Calculated properties

Formula, Case, Method, Mean bond length from In to the ligand's alcohol O [Å], Mean bond length from In to the ligand's carboxyl O [Å], Mean bond length from In to water [Å], Number of hydrogen bonds donated to the outer waters, Number of hydrogen bonds accepted from the outer waters
[In(C₄H₄O₆)(H₂O)₄]⁺(aq), "octahedral, singlet, ligand bound by 1 alcohol O and 1 carboxyl O, protonated at alcohol O and carboxyl O; ligand, in any protonation state: L-tartrate", B3LYP-D4/C-PCM with 12 explicit outer waters, 2.099, 2.206, 2.219, 8, 6